DFT results

V3AlC2 [P63/mmc, hexagonal] / r2SCAN meta-GGA / shear modulus μ: 163 GPa / modulus of elasticity: 389 GPa
Co4Pt5 [I4/mmm, tetragonal] / r2SCAN meta-GGA / volume: 14 Å3/atom
Ba2LaO3 [Immm, orthorhombic] / r2SCAN meta-GGA / volume: 20 Å3/atom
Ca3Al [P63/m, hexagonal] / r2SCAN meta-GGA / volumetric mass density: 1.82 g/cc / formation energy with respect to competing phases: 21 meV per atom / crystal binding energy relative to isolated atoms: 2.61 eV per atom / electronic DOS g(E_F): 0.59 per eV per atom; vs experimental value: Ca3Al (amorphous): density 1.8 g/cm³
Hf5O2(001) slab [C2/c, monoclinic] / r2SCAN meta-GGA / work function Φ: 3.1 eV
Ba2YInSe5 [Cmc21, orthorhombic] / Boltzmann equation in r²SCAN / off-diagonal share of the lattice thermal conductivity at 300 K from r2SCAN Boltzmann transport: 8.89 % / max-to-min anisotropy ratio of the phonon thermal conductivity at 300 K from r²SCAN BTE calculations: 3.08 / smallest eigenvalue of the κ_L tensor at 300 K (r2SCAN-BTE): 0.84 W m⁻¹ K⁻¹ / mean fractional phonon linewidth at T = 300 K from r²SCAN Boltzmann transport calculations: 1.60 % / average lattice thermal conductivity at 300 K from the Boltzmann transport equation with r2SCAN: 1.53 W m⁻¹ K⁻¹
SrPt6As2 [Pa-3, cubic] / r2SCAN meta-GGA / width of the photon-energy interval showing hyperbolic behaviour: 0.00 eV / chroma C*: 3 / L* value: 77 / CIE a*: 1 / CIELAB yellow-blue coordinate b*: 3 / lowest of the three principal plasma energies: 1.85 eV
SrCr2O4 [Pmmn, orthorhombic] / r2SCAN meta-GGA / volumetric mass density: 4.85 g/cc / formation energy with respect to competing phases: -59 meV per atom / crystal binding energy relative to isolated atoms: 5.55 eV per atom
TbFeB [Pnma], (101) surface / r2SCAN meta-GGA / work function Φ: 2.6 eV
IrTaO4(301) slab [I41md, tetragonal] / r2SCAN meta-GGA (remark: may be polar) / surface energy σ: 1.7 J/m^2
cubic aluminum monophosphide / HSE06 hybrid DFT / calculated band gap: 2.3 eV; vs experimental value: band gap 2.45 eV (300 K, indirect)
Pb4SnTeS4 [R3m, rhombohedral] / r2SCAN meta-GGA / net magnetic moment μ: 0.0 μ_B/atom